First-principles data

[r²SCAN] La₃Co₂Ga₃ (space group C2/m): Bader partial charge averaged over La sites = 1.22 e, Bader partial charge averaged over Co sites = -0.74 e, Bader partial charge averaged over Ga sites = -0.72 e
[r²SCAN+U+rVV10] Cs₃CuCd₂Cl₉ (space group C2/m): Bader partial charge averaged over Cs sites = 0.87 e, Bader partial charge averaged over Cu sites = 1.05 e, Bader partial charge averaged over Cd sites = 1.23 e, Bader partial charge averaged over Cl sites = -0.68 e
[r²SCAN] HfNiRhPd (space group Pmmm): Bader partial charge averaged over Hf sites = 1.75 e, Bader partial charge averaged over Ni sites = -0.23 e, Bader partial charge averaged over Rh sites = -0.79 e, Bader partial charge averaged over Pd sites = -0.72 e
[r²SCAN] Fe₄NiPd₃ (space group C2/m): Bader partial charge averaged over Fe sites = 0.36 e, Bader partial charge averaged over Ni sites = -0.01 e, Bader partial charge averaged over Pd sites = -0.47 e
[r²SCAN] TiVMoCo (space group P4mm): Bader partial charge averaged over Ti sites = 1.21 e, Bader partial charge averaged over V sites = 0.76 e, Bader partial charge averaged over Mo sites = -0.87 e, Bader partial charge averaged over Co sites = -1.10 e
[r²SCAN] CeFe₂Si₂ (space group I4/mmm): Bader partial charge averaged over Ce sites = 1.45 e, Bader partial charge averaged over Fe sites = 0.10 e, Bader partial charge averaged over Si sites = -0.82 e
[r²SCAN+U] Sr₄Bi₄Mn₂Nb₄O₂₃ (space group C2/m): Bader partial charge averaged over Sr sites = 1.61 e, Bader partial charge averaged over Bi sites = 1.99 e, Bader partial charge averaged over Mn sites = 1.71 e, Bader partial charge averaged over Nb sites = 2.88 e, Bader partial charge averaged over O sites = -1.27 e
[r²SCAN] Y₂RhPt₃Al₄ (space group P4̄m2): Bader partial charge averaged over Y sites = 1.83 e, Bader partial charge averaged over Rh sites = -1.72 e, Bader partial charge averaged over Pt sites = -3.14 e, Bader partial charge averaged over Al sites = 1.87 e
[r²SCAN] Ba₆Ag₃Au (space group P2₁/m): Bader partial charge averaged over Ba sites = 0.91 e, Bader partial charge averaged over Ag sites = -1.30 e, Bader partial charge averaged over Au sites = -1.57 e
[r²SCAN] NaLi2AgS2 (space group Ibam): Bader partial charge averaged over Na sites = 0.84 e, Bader partial charge averaged over Li sites = 0.89 e, Bader partial charge averaged over Ag sites = 0.20 e, Bader partial charge averaged over S sites = -1.41 e
[r²SCAN] NbNi₃Si₂ (space group C2/m): Bader partial charge averaged over Nb sites = 1.30 e, Bader partial charge averaged over Ni sites = -0.57 e, Bader partial charge averaged over Si sites = 0.21 e
[r²SCAN+U] CoRuF₆ (space group R3̄): Bader partial charge averaged over Co sites = 1.61 e, Bader partial charge averaged over Ru sites = 2.24 e, Bader partial charge averaged over F sites = -0.64 e
[r²SCAN] WCo₂Rh (space group Cmcm): Bader partial charge averaged over W sites = 0.87 e, Bader partial charge averaged over Co sites = -0.08 e, Bader partial charge averaged over Rh sites = -0.70 e
[r²SCAN] LaPdCu (space group P-6m2): Bader partial charge averaged over La sites = 1.54 e, Bader partial charge averaged over Pd sites = -1.07 e, Bader partial charge averaged over Cu sites = -0.47 e
[r²SCAN] RhPd₂Be₃ (space group P4/mmm): Bader partial charge averaged over Rh sites = -2.04 e, Bader partial charge averaged over Pd sites = -1.31 e, Bader partial charge averaged over Be sites = 1.55 e
[r²SCAN+rVV10] Cs₄PbSn₃Cl₁₂ (space group Im3̄m): Bader partial charge averaged over Cs sites = 0.90 e, Bader partial charge averaged over Pb sites = 1.29 e, Bader partial charge averaged over Sn sites = 1.34 e, Bader partial charge averaged over Cl sites = -0.74 e